{"compound": "diamond cubic Si", "space_group": "Fd-3m", "system": "interstitial H, charge +1, D3d symmetry, atom: the defect's H, with 2 Si as neighbours", "method": "r2SCAN", "Si–H–Si valence angle [deg]": 180}
{"compound": "F-43m 3C-SiC with 1.56% In occupancy of the C site (7.6×10²⁰ cm⁻³)", "system": "periodic charge-neutral doping, pristine r2SCAN lattice constants, SOC not included", "method": "LAK on r2SCAN geometries", "remark": "not checked against measurements", "theoretical mean energy of the lowest minority-spin impurity band in the gap (above the valence band edge) [eV]": 1.58, "theoretical bottom of the lowest minority-spin impurity band in the gap (above the valence band edge) [eV]": 1.44, "theoretical top of the lowest minority-spin impurity band in the gap (above the valence band edge) [eV]": 2.05, "occupancy of the lowest minority-spin impurity band in the band gap [%]": 97, "share on In of the lowest minority-spin impurity band in the gap [%]": 31, "neighbor-atom character around In of the lowest in-gap impurity band in the minority-spin channel [%]": 28}
{"compound": "Ta_2/ML-WS2 (ML = monolayer)", "system": "lowest-energy isomer identified, without surface reaction", "method": "r2SCAN+rVV10", "remark": "this method missed its lab check; a much lower form may have been missed; rests on an intact structure that is metastable against reacting with the surface", "binding energy per atom relative to isolated adatoms (positive = bound) [eV]": 1.17, "energy cost of splitting off one atom as an isolated adatom [eV]": 2.35, "E_form per atom (vs. bulk metal) [eV]": 4.78, "cohesive energy per atom of the adsorbed cluster, including its bonding to the surface, vs. free atoms (positive = bound) [eV]": 3.52}
{"compound": "gadolinium-doped wurtzite AlN (8.33% of cation sites)", "system": "(0001) film, +2% epitaxial strain, one Al44Gd4N48 SQS supercell, single-domain state", "method": "LDA", "remark": "the same calculation in r2SCAN+rVV10 missed its lab check", "effective thin-film piezoelectric coefficient d33,f (substrate-clamped, along the surface normal) [pm/V]": 8.17}
{"compound": "clean C54-TiSi2(001)", "system": "inhibitor layer of pyridine (bound by pyridine → C5H4N* + H*), 1.57 nm² periodic slab model", "method": "rev-vdW-DF2//r2SCAN+rVV10", "remark": "r2SCAN+rVV10 missed its lab check on layers' densities and losses; the slab has a lower form", "reaction energy per additional molecule on increasing the coverage from 3.8 to 4.5 nm⁻² [eV]": 0.30}
{"compound": "non-crystalline In–Ga–Zn oxide with [In]:[Ga]:[Zn] = 4:2:3", "system": "O atom (neighbours Ga at 1.96 Å (which has 5 O), Ga at 2.10 Å (5 O), In at 2.22 Å (6 O)), pristine, quenched model 1, 1 eV broadening, energies calibrated against the measured ZnO peak", "method": "LAK with a full core hole on r2SCAN geometries", "remark": "not checked against measurements; a learned potential made the glass", "absolute height of the 1st of 2 peaks in the oxygen K-edge absorption spectrum [Mb]": 1.28, "σ_peak (O K-edge, 2nd of 2 peaks) [Mb]": 0.83}
{"compound": "methylated a-SiO2 (SiOCH model) with 2.8 Si-CH3 and 1.4 OH per nm²", "system": "reaction [C5H15N2Si]* + Ru(tmm)(CO)3 → [C5H15N2Si]Ru(tmm)(CO)2* + CO (Ru(tmm)(CO)3 = tricarbonyl(trimethylenemethane)ruthenium) at a full inhibitor layer of tris(dimethylamino)(methyl)silane (bound by SiMe(NMe2)3 + H* → SiC5H15N2* + C2H7N; 0.7 per nm²), surface cell area 1.45 nm², p = 10 Pa", "method": "transition-state theory on HSE06-D3(BJ)//r2SCAN+rVV10", "remark": "not checked against measurements; an unconfirmed saddle; one patch of a glass that a learned potential made; the slab may have a lower form; with estimated vibrations", "log10 of the net rate per site in s⁻¹ at 150 °C, ignoring competing reactions": -19.2, "log10 of the net rate per site in s⁻¹ at 250 °C, ignoring competing reactions": -15.7, "log10 of the net rate per site in s⁻¹ at 350 °C, ignoring competing reactions": -13.2}
{"compound": "O2 adsorbed on Ru(0001) precovered with 11.8 O per nm²", "system": "1.02 nm² cell", "method": "RPBE//rev-vdW-DF2", "remark": "the same calculation in rev-vdW-DF2 missed its lab check on clean surfaces", "chemisorption or physisorption energy (negative if bound) [eV]": -0.19}
{"compound": "polar orthorhombic (Pca21) Hf0.5Zr0.5O2 with Ce on 12.5% of the cation sites", "system": "(111) film at -2% biaxial strain, one quasi-random Hf14Zr14Ce4O64 cell", "method": "r2SCAN+rVV10", "cell volume normalised by the number of cation sites [Å^3]": 33.80, "mean polar off-site displacement of the anion sublattice from fluorite [angstrom]": 0.271, "mean biaxial stress (tension positive) [GPa]": -7.4}
{"compound": "interstitial Rh in amorphous SiO2", "system": "charge state +3, EF at midgap, averaged over the lowest-energy site of each cell", "method": "HSE06 on r2SCAN geometries", "remark": "not checked against measurements; a learned potential made the glass", "E_sol vs. isolated Rh atom [eV]": 4.87}
{"compound": "electron-attachment-induced cleavage of vapor-phase InCl2(NH2) into neutral InCl(NH2) and the atomic chlorine anion", "method": "CCSD(T)//ωB97X-D3(BJ)", "remark": "not checked against measurements", "thermodynamic energy threshold E_thr at 0 K [eV]": 0.33}
{"compound": "F_O in amorphous In-Ga-Zn-O (In:Ga:Zn = 2:1:1)", "system": "O site, originally CN = 3 with r(O–Ga) = 1.86, 1.90 Å and r(O–In) = 2.05 Å", "method": "HSE06 (relaxed in HSE06)", "remark": "a learned potential made the glass; not checked against measurements; one site in one model; includes a lasting rearrangement of the glass", "Ec − ε(+/-) [eV]": -0.21}
{"compound": "tin-doped HfO2, monoclinic P21/c polymorph, 37.5% cation-site doping", "system": "0 GPa, Hf20Sn12O64 quasirandom supercell, single configuration", "method": "r2SCAN+rVV10", "remark": "the monoclinic phase is strongly distorted", "monoclinic cell angle [deg]": 95.0, "cell volume normalised by the number of cation sites [Å^3]": 35.02}
{"compound": "Ir single atom on free-standing 1L 1H-MoS2 with three S column vacancies about one ring", "method": "r2SCAN+rVV10", "remark": "not checked against measurements; may not be converged; leaving the opening costs more", "cross-layer diffusion barrier starting at the landing site [eV]": 0.52, "activation energy for penetration of the sheet from its lowest-energy site [eV]": 0.58}
{"compound": "bare (100) face of TiN", "system": "reaction [CHO2]* + MoCl5 → Cl* + [CHO2]MoCl4* at a full inhibitor layer of HCOOH (bound by HCOOH → CHO2* + ½ H2; 5.6 per nm²), 1.78 nm² periodic slab model", "method": "r2SCAN+rVV10", "remark": "not checked against measurements; from a constrained structure, not a true saddle", "TS energy relative to separated reactants [eV]": -0.60}
{"compound": "gas-phase ion-pair formation e⁻ + InMeF2 → InMeF⁺ + F⁻ + e⁻", "method": "CCSD(T)//ωB97X-D3(BJ)", "remark": "not checked against measurements", "thermodynamic energy threshold E_thr at 0 K [eV]": 8.68}